Calculated properties

bare Cu(111) slab, bis(2,4-dimethylpentadienyl)ruthenium adsorbed, 1.48 nm² cell by transition-state theory on r²SCAN+rVV10 -> Arrhenius activation energy of molecular desorption (250 °C) 1.10 eV, log10 of the prefactor of molecular desorption in s⁻¹ (250 °C) 17.1, log10 of the rate constant of molecular desorption in s⁻¹ (150 °C) 4.0, log10 of the rate constant of molecular desorption in s⁻¹ (250 °C) 6.5, log10 of the rate constant of molecular desorption in s⁻¹ (350 °C) 8.2, log10 of the rate constant of molecular desorption in s⁻¹ (450 °C) 9.4
amorphous HfO2 with 6.7 OH/nm², tris(cyclopentadienyl)lanthanum adsorbed on a full inhibitor layer of (dimethylamino)trimethylsilane (bound by SiMe3(NMe2) + H* → SiC3H9* + C2H7N; 2.5 per nm²), 1.19 nm² cell by r²SCAN+rVV10 (remark: one patch of a glass that a learned potential made) -> shortest distance from the molecule's La to an inhibitor's H 2.82 Å, height of the precursor's La above the undisturbed layer's top heavy atom 0.4 Å, net Bader charge of the adsorbed molecule 0.01 e
wurtzite CoO(0001) with 5.7 bridging OH per nm² (a model of cobalt's native oxide), carrying the product of O-H* + Mo(NtBu)2(NMe2)2 → O-Mo(NtBu)2(NMe2)* + HNMe2, reaction Mo(NtBu)2(NMe2)* + H2 → MoH(NtBu)2* + HNMe2, 1.40 nm² cell by r²SCAN+rVV10 (remark: not checked against measurements; the reference surface relaxed to a lower form) -> activation barrier (from the adsorbed state) 1.14 eV, transition-state energy (relative to the separated reactants) 1.07 eV, reaction energy (from the separated reactants to the adsorbed products) -0.31 eV, reaction energy (from the separated reactants to the separated products) 0.96 eV, desorption energy of the gaseous product 1.27 eV
bare W(110), reaction Mo(NtBu)2(NMe2)2 → Mo(NtBu)2(NMe2)* + NMe2* (Mo(NtBu)2(NMe2)2 = bis(tert-butylimido)bis(dimethylamido)molybdenum) at a full inhibitor layer of butanethiol (bound by BuSH → C4H9S* + ½ H2; 6.1 per nm²), 1.48 nm² cell by r²SCAN+rVV10 (remark: not checked against measurements; a surface atom is drawn up, over an unknown barrier; from a constrained structure, not a true saddle) -> transition-state energy (relative to the separated reactants) 8.51 eV, activation barrier (from the adsorbed state) 9.09 eV, shift of the transition-state energy by the inhibitor (inhibited less uninhibited surface, each at its best site) 13.95 eV
amorphous Al2O3 with 7.2 OH/nm², MoCl5 adsorbed on a full inhibitor layer of benzoic acid (bound by PhCOOH + OH* → C7H5O2* + H2O; 4.5 per nm²), 1.11 nm² cell by HSE06-D3(BJ)//r²SCAN+rVV10 (remark: not checked against measurements; its electronic state is in doubt; one patch of a glass that a learned potential made; the slab has a lower form) -> molecular adsorption energy (negative if bound) -0.50 eV
bare TiN(100), reaction Mo(CO)6 → Mo(CO)5* + CO* at a full inhibitor layer of butylamine (bound by BuNH2 → C4H10N* + ½ H2; 5.6 per nm²), 1.78 nm² cell, gas at 10 Pa by transition-state theory on optB88-vdW//r²SCAN+rVV10 (remark: not checked against measurements; from a constrained structure, not a true saddle; its electronic state is in doubt; the final products' energy is unknown; with estimated vibrations) -> log10 of the net rate per site in s⁻¹, ignoring competing reactions (150 °C) -46.9, log10 of the net rate per site in s⁻¹, ignoring competing reactions (250 °C) -38.3, log10 of the net rate per site in s⁻¹, ignoring competing reactions (350 °C) -32.4
amorphous MoO3 with 4.1 OH/nm² (model of the native oxide on Mo), tricarbonyl(trimethylenemethane)ruthenium adsorbed on a full inhibitor layer of pyridine (bound by pyridine → C5H4N* + H*; 2.0 per nm²), less one molecule per cell,, 1.46 nm² cell, gas at 10 Pa by transition-state theory on rev-vdW-DF2//r²SCAN+rVV10 (remark: not checked against measurements; one patch of a glass that a learned potential made; with estimated vibrations) -> log10 of the equilibrium fractional coverage by the intact molecule, ignoring reactions (250 °C) -8.1
bare Ru(0001) slab, reaction Ru(tmm)(CO)3 → C7H5O3Ru* + H* (by C-H scission; Ru(tmm)(CO)3 = tricarbonyl(trimethylenemethane)ruthenium) at a full inhibitor layer of butanoic acid (bound by nPrCOOH → C4H7O2* + ½ H2; 6.3 per nm²), less one molecule per cell,, 1.57 nm² cell by r²SCAN+rVV10 (remark: the inhibitors move aside, over an unknown barrier) -> Bader charge of the reacting C atom at the transition state -0.33 e, Bader charge of the reacting H atom at the transition state -0.08 e
bare Mo(110) slab, reaction Al(iBu)3 → Al(iBu)2* + iBu* (Al(iBu)3 = triisobutylaluminium) at a full inhibitor layer of (dimethylamino)trimethylsilane (bound by SiMe3(NMe2) → SiC5H14N* + ½ H2; 2.0 per nm²), less one molecule per cell,, 1.54 nm² cell by r²SCAN+rVV10 -> reacting Al-C distance at the transition state 2.56 Å, reacting Al-Mo distance at the transition state 2.72 Å, reacting C-Mo distance at the transition state 2.36 Å
(0001)-oriented β-Si3N4 surface exposing 6.0 Si-H sites/nm² and 6.0 NH sites/nm², reaction N-H* + RuCp2 → N-Ru(C5H5)* + CpH (RuCp2 = bis(cyclopentadienyl)ruthenium), 1.50 nm² cell by ωB97M-V//r²SCAN+rVV10 (remark: not checked against measurements; other bonds change too; the gaseous product is hardly bound there) -> reaction energy (from the separated reactants to the adsorbed products) 2.83 eV
hydroxylated hexagonal La2O3(0001), with 10.0 OH per nm², reaction O-H* + MoCl5 → O-MoCl4* + HCl at a full inhibitor layer of aniline (bound by aniline + OH* → C6H6N* + H2O; 3.3 per nm²), less one molecule per cell,, 1.20 nm² cell, gas at 10 Pa by transition-state theory on optB88-vdW//r²SCAN+rVV10 (remark: not checked against measurements; from a constrained structure, not a true saddle; other bonds change too; the adsorbed precursor is ionized, so this holds only at about one per cell; the slab has a lower form; the surface has many forms, and lower ones may exist; the true top may be higher; with estimated vibrations) -> log10 of the net rate per site in s⁻¹, ignoring competing reactions (250 °C) 4.1, log10 of the net rate per site in s⁻¹, ignoring competing reactions (400 °C) 4.1, log10 of the net rate per site in s⁻¹, ignoring competing reactions (550 °C) 4.0
methylated a-SiO2 representing SiOCH, with surface densities of 2.8 nm⁻² for Si-CH3 and 1.4 nm⁻² for OH, reaction O-H* + SiH(NMe2)3 → O-SiH(NMe2)2* + HNMe2 (SiH(NMe2)3 = tris(dimethylamino)silane) at a full inhibitor layer of (dimethylamino)trimethylsilane (bound by SiMe3(NMe2) + H* → SiC3H9* + C2H7N; 0.7 per nm²), 1.45 nm² cell by optB88-vdW//r²SCAN+rVV10 (remark: not checked against measurements; one patch of a glass that a learned potential made; the slab may have a lower form) -> transition-state energy (relative to the separated reactants) 1.04 eV, activation barrier (from the adsorbed state) 2.07 eV, shift of the transition-state energy by the inhibitor (inhibited less uninhibited surface, each at its best site) 1.64 eV, reaction energy (from the separated reactants to the adsorbed products) -0.82 eV, reaction energy (from the separated reactants to the separated products) -0.50 eV
bare Pt(111) slab, reaction C4H9S* → C4H9* + S* at a full inhibitor layer of butanethiol (bound by BuSH → C4H9S* + ½ H2; 5.4 per nm²), 1.67 nm² cell by rev-vdW-DF2//r²SCAN+rVV10 (remark: r2SCAN+rVV10 missed its lab check on layers' densities and losses; the reference surface relaxed to a lower form) -> activation barrier 0.71 eV
amorphous Ta2O5 with 4.7 OH per nm², carrying the product of O-H* + Mo(NMe2)4 → O-Mo(NMe2)3* + HNMe2 (with further changes of bonds), reaction Mo(NMe2)2(NMe2·H)* + H2 → MoH(NMe2)(NMe2·H)* + HNMe2, 1.27 nm² cell, gas at 10 Pa by transition-state theory on r²SCAN+rVV10 (remark: not checked against measurements; one patch of a glass that a learned potential made; the precursor's own reaction is doubtful; the slab has a lower form) -> Arrhenius activation energy of the reaction from the adsorbed state (250 °C) 0.97 eV, log10 of the prefactor of the reaction from the adsorbed state in s⁻¹ (250 °C) 11.1, log10 of the rate constant of the reaction from the adsorbed state in s⁻¹ (250 °C) 1.8, log10 of the reverse rate constant in s⁻¹ (250 °C) 5.9, Arrhenius activation energy of desorption of the gaseous product (250 °C) 0.66 eV, log10 of the prefactor of desorption of the gaseous product in s⁻¹ (250 °C) 17.4